DFT results

formula; symmetry; system; method; remark; result
niobium tungsten germanide (Nb4WGe3); #140; -; LDA; -; density of electronic states g(E) within roughly 0.4 eV on either side of the Fermi level 0.564 states/eV per atom
intermetallic CaTiNbIr2; #119; neutral vacant Nb site, 25-atom simulation cell; v2-sregTM; -; density of electronic states g(E) within roughly 0.4 eV on either side of the Fermi level 0.711 states/eV per atom
1T-NbS2; #164; -; GFN1-xTB (tight binding); doubtful: it relaxed to a cell whose proportions differ from the given one's by over 8%; density of electronic states g(E) within roughly 0.4 eV on either side of the Fermi level 0.934 states/eV per atom
D019 Fe3Ga; P63/mmc; Co substituting for Fe, 1 in 18; HSE06; -; "density of electronic states g(E) within roughly 0.4 eV on either side of the Fermi level 0.373 states/eV per atom; near-EF spin polarization -37.87 %; net μ_spin per cell 49.24 μ_B; largest local magnetic moment (spin contribution) 3.015 μ_B"
molybdenum carbide (Mo2C); #58; neutral O interstitial, 24-atom simulation cell; LDA; doubtful: the average over energy may be far from the value at the Fermi level itself, and can even change the other way; density of electronic states g(E) within roughly 0.4 eV on either side of the Fermi level 0.538 states/eV per atom
scandium phosphide (Sc3P); #62; -; HLE17; -; density of electronic states g(E) within roughly 0.4 eV on either side of the Fermi level 1.233 states/eV per atom
intermetallic Yb2Sn; #194; neutral Sn-on-Yb antisite defect (11-fold site), 36-atom simulation cell; PBEsol; -; density of electronic states g(E) within roughly 0.4 eV on either side of the Fermi level 0.223 states/eV per atom
A15 V3Sn; #223; -; PBEsol; -; density of electronic states g(E) within roughly 0.4 eV on either side of the Fermi level 1.371 states/eV per atom
tantalum boride (Ta3B4); #71; Sn replacing Ta (7-fold site), substituted fraction x = 1/15; r2SCAN+D3(BJ)+SOC; -; density of electronic states g(E) within roughly 0.4 eV on either side of the Fermi level 0.257 states/eV per atom
intermetallic YTiPd6; #25; -; WC; -; density of electronic states g(E) within roughly 0.4 eV on either side of the Fermi level 0.503 states/eV per atom
hafnium tantalum carbide (HfTa5C6); #164; neutral Hf-on-Ta antisite defect (site 2 of 3), 48-atom simulation cell; HSE06; -; density of electronic states g(E) within roughly 0.4 eV on either side of the Fermi level 0.256 states/eV per atom
NbMn4P2; P42/mnm; (001) surface, 5.4 Å film; PBEsol; -; density of electronic states g(E) within roughly 0.4 eV on either side of the Fermi level 1.235 states/eV per atom